First-principles data

A nearest-neighbor Sr_Hf–V_O pair in ferroelectric orthorhombic hafnium(IV) oxide (charge +1, spin 1/2, on the O site with 3 Hf at a mean 2.10 Å, about C1 symmetry, nucleus: O with 3 Hf at 2.12 to 2.16 Å and 1 Sr at 2.72 Å, 2.66 Å from the atom with the most spin) was studied in PBEsol on HSE06 geometries (remark: this charge is never the stable one; the electron may be partly the host's own), where its isotropic ¹⁷O hyperfine coupling a equals -5.42 MHz, its axial ¹⁷O hyperfine coupling b (A∥ = a + 2b) equals -5.20 MHz and its net spin on the atom (in its Voronoi cell) equals 0.032 electrons.
Rh on Hf's site in HfZrO4 [Pc] (polar orthorhombic phase, Hf and Zr in alternate (001) planes, charge +1, spin 1, about C1 symmetry, nucleus: O with 1 Rh at 2.04 Å, 2 Zr at 2.14 to 2.27 Å and 1 Hf at 2.40 Å, 2.04 Å from the atom with the most spin) was studied in DD-PBE0 on HSE06 geometries, where its isotropic ¹⁷O hyperfine coupling a equals -8.44 MHz, its axial ¹⁷O hyperfine coupling b (A∥ = a + 2b) equals -7.12 MHz, its quadrupole coupling eQVzz/h of ¹⁷O equals -5.06 MHz and its net spin on the atom (in its Voronoi cell) equals 0.079 electrons.